Simulation summary

Calculations on substitutional Al paired with an interstitial Fe atom (Al_{Si}–Fe_{i}) in Si (elemental silicon) (charge 0, spin 3/2, about Cs symmetry, nucleus: Si with 4 Si at 2.35 to 2.39 Å and 1 Fe at 2.80 Å, 2.8 Å from the atom with the most spin) with r2SCAN on HSE06 geometries (remark: the isotropic part lacks core polarization) yield a ²⁹Si Fermi contact term of -5.01 MHz and a ²⁹Si anisotropic hyperfine parameter b (with A∥ = a + 2b) of 0.74 MHz.